{"formula": "hfac loss from SiOC(CF3)(CHC(CF3)(O))* to give Si* and hfac* on Rh(100)", "case": "hfac: hexafluoroacetylacetonate", "xc": "rev-vdW-DF2", "remark": "the barrier may be too low, as DFT didn't follow the whole path", "oxygen-silicon distance in the activated complex (bond being broken) [angstrom]": 2.29, "modulus of the imaginary harmonic frequency of the transition structure on a rigid slab [cm-1]": 45, "net atomic Bader charges summed over the adsorbate in the transition state [e]": -0.14, "ZPVE correction to the forward barrier height [eV]": -0.05}